Simulation summary

Calculations on a monolayer of NbOBr$_{2}$ isostructural with NbOI$_{2}$ (coherent single-domain switching under -1% biaxial strain, lattice vectors fixed) with r2SCAN+rVV10 (remark: not checked against measurements) yield a switching energy barrier of 3.15 meV per 8-atom cell.